Simulation summary

Formula; Symmetry; Case; Method; Remark; Result
(010) MoPt2-type WPt₂ surface; -; d_slab = 7.9 Å; DFT (LDA); -; density of states within about 0.2 eV of the Fermi energy 0.952 states/eV per atom
(110) Ti₄CO surface; I4₁md, tetragonal; d_slab = 4.9 Å; r2SCAN+D3(BJ); -; density of states within about 0.2 eV of the Fermi energy 1.127 states/eV per atom
scandium monochloride; R-3m, rhombohedral; free-standing 2D crystal, 2-layer; r2SCAN+rVV10; -; density of states within about 0.2 eV of the Fermi energy 1.623 states/eV per atom
Nb₂TiSe₆; C2/m, monoclinic; free-standing 2D crystal, 2-layer; r2SCAN+D3(BJ); -; density of states within about 0.2 eV of the Fermi energy 0.564 states/eV per atom
(110) TiW surface; Cmme, orthorhombic; d_slab = 6.4 Å; DFT (r2SCAN); -; density of states within about 0.2 eV of the Fermi energy 1.390 states/eV per atom
Ta₄WC₅; -; film, in (100) orientation,, slab thickness ca. 14 Å, Miller indices {211} in the underlying cubic lattice, Nb substitution at the outermost Ta positions; mBEEF; -; density of states within about 0.2 eV of the Fermi energy 0.432 states/eV per atom
(001) La₅SiTe₄ surface; I4/m, tetragonal; d_slab = 12.7 Å; DFT-PBEsol; -; density of states within about 0.2 eV of the Fermi energy 0.528 states/eV per atom
(010) Sn₅BiSe₆ surface; C2/m, monoclinic; d_slab = 18.6 Å; HSE12; -; density of states within about 0.2 eV of the Fermi energy 0.235 states/eV per atom
(110) ZrPtPdIn surface; F-43m, cubic; d_slab = 6.9 Å; DFT (r2SCAN); -; density of states within about 0.2 eV of the Fermi energy 0.524 states/eV per atom
(110) Sr₂PdCuAs₄ surface; Amm2, orthorhombic; d_slab = 7.9 Å; DFT (r2SCAN); -; density of states within about 0.2 eV of the Fermi energy 0.437 states/eV per atom
(100) Hf₅C₄N surface; C2/m, monoclinic; d_slab = 14.1 Å; DFT-PBEsol; -; density of states within about 0.2 eV of the Fermi energy 0.341 states/eV per atom
(010) Sr₂AuCu surface; P2₁/m, monoclinic; d_slab = 8.9 Å; vdW-DF; -; density of states within about 0.2 eV of the Fermi energy 0.595 states/eV per atom
GeTiTe₃; R-3, rhombohedral; -; MS-PBEl; -; "density of states within about 0.2 eV of the Fermi energy 0.625 states/eV per atom; largest single-site spin moment (m_max) 0.521 μB"
(001) RuPt₂ surface; I4/mmm, tetragonal; d_slab = 11.7 Å; rev-vdW-DF2; -; density of states within about 0.2 eV of the Fermi energy 1.318 states/eV per atom
(11-20) PtPd₂Au surface; C2/m, monoclinic; d_slab = 4.2 Å; vdW-DF2; -; density of states within about 0.2 eV of the Fermi energy 2.058 states/eV per atom
Pd₄Te; Fdd2, orthorhombic; -; DFT-PBEsol; -; density of states within about 0.2 eV of the Fermi energy 0.669 states/eV per atom
Ni7Zn3; C2/m; (010) surface, 3.6 Å film; DFT (r2SCAN); -; "density of states within about 0.2 eV of the Fermi energy 0.891 states/eV per atom; spin polarization near the Fermi level -63.47 %; largest single-site spin moment (m_max) 0.705 μB"
(001) Nb₂W surface; I4/mmm, tetragonal; d_slab = 4.9 Å; r2SCAN+SOC; doubtful; density of states within about 0.2 eV of the Fermi energy 1.116 states/eV per atom
BaIrRhB2; I-4m2; (100) surface, 7.8 Å film; DFT (LDA); -; density of states within about 0.2 eV of the Fermi energy 0.353 states/eV per atom
VRh3; Pm-3m; (311) surface, 4.5 Å film; DFT (r2SCAN); -; density of states within about 0.2 eV of the Fermi energy 0.768 states/eV per atom
TiIr2Ga; I4/mmm; (100) surface, 8.1 Å film; hybrid DFT (HSE06); doubtful; density of states within about 0.2 eV of the Fermi energy 0.472 states/eV per atom
(100) YPtAg₂ surface; I4/mmm, tetragonal; d_slab = 6.0 Å; r2SCAN+SOC; -; density of states within about 0.2 eV of the Fermi energy 0.545 states/eV per atom
RuCo4Ni3; Pmm2; -; DFT-PBEsol; -; "density of states within about 0.2 eV of the Fermi energy 1.251 states/eV per atom; spin polarization near the Fermi level -34.78 %; G_VRH 127.9 GPa; E_Hill 326.7 GPa; largest single-site spin moment (m_max) 1.749 μB; VRH Poisson's ratio 0.277"
Pd3AgZn; C2/m; (001) surface, 7.0 Å film; r2SCAN+SOC; -; density of states within about 0.2 eV of the Fermi energy 0.416 states/eV per atom